{"compound": "V3Rh/AlGaAs2(001) Schottky junction", "method": "r2SCAN with HSE06 band edges", "remark": "this method failed its lab check", "electron injection barrier [eV]": 1.03, "hole injection barrier [eV]": 0.70}
{"compound": "HfSiO4(101)/Ir(100)", "method": "r2SCAN+rVV10", "remark": "an idealized interface; this method failed its lab check", "ion-relaxed inverse interfacial capacitance C_i⁻¹ [m²/F]": 0.3, "excess equivalent oxide thickness Δt_eq with ions relaxed in the field [Å]": 0.1}
{"compound": "aluminum replacing silicon at the interface between TiSi(101) and Si(001)", "system": "1.69 x 10^14 cm^-2", "method": "r2SCAN", "remark": "an idealized interface; this method failed its lab check", "electron injection barrier at the contact [eV]": 0.52, "p-type SBH [eV]": 0.26}
{"compound": "In0.0625Al0.9375N/GaN on AlN(0001)", "method": "HSE06 + spin-orbit coupling", "remark": "this method failed a lab check: barrier for holes", "valence band offset E_v(In0.0625Al0.9375N) − E_v(GaN) [eV]": -0.681}